1. β-Ga$_{2}$O$_{3}$ (C2/m) with substitutional Se_O at a concentration of 3.2×10²¹ cm⁻³ (5.56% of O sites), q = 0 dopants in a periodic supercell, 3 Ga first neighbours incl. 1 tetrahedral Ga, undoped-host r2SCAN lattice parameters, scalar-relativistic: TASK on r²SCAN geometries (remark: not checked against measurements; the valence band edge is ill-defined) computed first moment of the lowest in-gap impurity band above the VBM 0.21 eV, computed E$_{IB}$,bottom − E$_{V}$ for the lowest impurity band in the gap -0.32 eV, computed top of the lowest impurity-derived gap band above E$_{v}$ 0.57 eV, occupation of the lowest impurity band in the band gap 100 %, localisation on the Se atom of the lowest in-gap impurity band 28 %, share on Se's neighbours of the lowest impurity band in the gap 11 %
2. MgZnO$_{2}$:Si (space group Pmc2₁) with Si substituting 12.5% of Zn, [Si_Zn] = 2.6×10²¹ cm⁻³, ordered alloy host, neutral periodic dopants, undoped r2SCAN lattice kept, Wyckoff site symmetry m, no SOC: DFT (r2SCAN) (remark: not checked against measurements; the host is distorted throughout the cell) computed first moment of the lowest in-gap impurity band above the VBM 0.11 eV, computed E$_{IB}$,bottom − E$_{V}$ for the lowest impurity band in the gap 0.01 eV, computed top of the lowest impurity-derived gap band above E$_{v}$ 0.16 eV, occupation of the lowest impurity band in the band gap 100 %, localisation on the Si atom of the lowest in-gap impurity band 0.0 %, share on Si's neighbours of the lowest impurity band in the gap 22 %